{"formula": "Mg1 O1", "sg": "No. 216", "measured": "Mg1 O1 (Fm-3m): density = 3570 kg/m³ (323 to 373 K), cohesive energy = 998.57 kJ/mol, or 5.1747 eV per atom (298.15 K, atomisation enthalpy at 298 K)", "xc": "DFT-r2SCAN", "ρ_calc [g/cm³]": 2.82, "energy above the convex hull of competing phases [meV per atom]": 151, "cohesive energy per atom [eV per atom]": 5.10}
{"formula": "K3Eu(PO4)2", "sg": "P21/m", "xc": "DFT-r2SCAN", "remark": "the magnetic order is undecided", "magnetic moment [μB/atom]": 0.43}
{"formula": "B19 WIr", "sg": "Pmma", "case": "(001) surface", "xc": "DFT-r2SCAN", "E_vac − E_F [eV]": 5.12}
{"formula": "Ba3Dy4O9", "sg": "R32", "xc": "DFT-r2SCAN", "ρ_calc [g/cm³]": 7.35, "energy above the convex hull of competing phases [meV per atom]": 21}
{"formula": "Na2 Ni1 P2(110) surface", "sg": "No. 63", "xc": "the study of adsorption in HSE06 (starting from r2SCAN's structures)", "remark": "at this coverage", "adsorption energy E_ads of H at the HSE06 level [eV]": 0.77, "HSE06 adsorption energy of H relative to that of CO [eV]": 0.96}
{"formula": "Hf1 N6 Ti4", "sg": "No. 63", "case": "point defect V(N)⁰, N-rich chemical potentials", "xc": "DFT-r2SCAN", "energy of formation [eV]": 2.74}
{"formula": "Ba3 Mn2 O8(101̄1) surface", "sg": "No. 166", "xc": "DFT-r2SCAN", "surface energy per unit area [J/m^2]": 0.66}
{"formula": "Cu23Ag17", "sg": "P1", "case": "(001) surface", "xc": "the study of adsorption in HSE06+D4 (starting from r2SCAN's structures)", "adsorption energy ΔE_S calculated with HSE06+D4 [eV]": -1.49}
{"formula": "PuNi3-type PrNi₃", "xc": "DFT-r2SCAN", "atomic volume [Å³ per atom]": 15.0}
{"formula": "Laves phase Mg₂Cu₃Si", "xc": "DFT-r2SCAN", "E_f [eV per atom]": -0.24}
{"formula": "O'3-NaNiO₂", "sg": "No. 12", "xc": "DFT-PBEsol", "E_f [eV per atom]": -1.16}
{"formula": "Nb2 O6 Sr1(201) surface", "sg": "No. 62", "xc": "DFT-r2SCAN", "ionization potential (IP) [eV]": 6.08}
{"formula": "sillenite Bi₁₂TiO₂₀", "xc": "DFT-r2SCAN", "E_f [eV per atom]": -1.49}
{"formula": "Mg2 S1 Se2 Zn1", "sg": "No. 36", "xc": "HSE06+D3", "computed electronic band gap [eV]": 3.71}
{"formula": "K1 Sb1 Se2(010) surface", "sg": "No. 2", "xc": "r2SCAN+rVV10", "ionization potential (IP) [eV]": 4.58}
{"formula": "Ba2 Cu1 O4", "sg": "No. 139", "xc": "r2SCAN+rVV10", "ρ_calc [g/cm³]": 6.53, "energy above the convex hull of competing phases [meV per atom]": 50, "cohesive energy per atom [eV per atom]": 4.87, "density of states at the Fermi level [per eV per atom]": 0.32}
{"formula": "Eu1 Mn2 O5", "sg": "No. 55", "xc": "DFT-r2SCAN", "computed electronic band gap [eV]": 0.00}
{"formula": "C3 Nb2 Tc2", "sg": "No. 12", "xc": "DFT-r2SCAN", "ρ_calc [g/cm³]": 8.31, "cohesive energy per atom [eV per atom]": 7.17, "density of states at the Fermi level [per eV per atom]": 0.457}
{"formula": "Zr2Co17", "sg": "R-3m", "case": "(01-12) surface", "xc": "DFT-r2SCAN", "surface energy per unit area [J/m^2]": 2.43}
{"formula": "Zr24Al6C18F", "sg": "P-62m", "case": "no spin", "xc": "DFT-r2SCAN", "atomic volume [Å³ per atom]": 15.0}
{"formula": "As1 Ni16 O48 Sn15", "sg": "No. 146", "xc": "r2SCAN+U", "atomic volume [Å³ per atom]": 11.1}
{"formula": "F1 K1 O10 Si4 Sr2(100) surface", "sg": "No. 14", "xc": "DFT-r2SCAN", "ionization potential (IP) [eV]": 6.51}
{"formula": "Mo2 Si1", "sg": "No. 140", "xc": "DFT-PBEsol", "ρ_calc [g/cm³]": 8.55, "energy above the convex hull of competing phases [meV per atom]": 72, "density of states at the Fermi level [per eV per atom]": 0.79}
{"formula": "Pb1 Sn1 Te2", "sg": "No. 166", "xc": "a search for surface states (r2SCAN+rVV10)", "remark": "may differ on a face or cut of like energy", "computed surface E_g with a semi-local functional [eV]": 0.52}